GGA-PBEsol run on monoclinic Fe2Co3Pt2Ni (C2) finished: mean density of states in a window of roughly ±0.4 eV centred on E_F = 1.029 states/eV per atom, spin polarisation in the vicinity of the Fermi level = -37.13 %, largest local spin magnetic moment μ_spin = 2.825 μ_B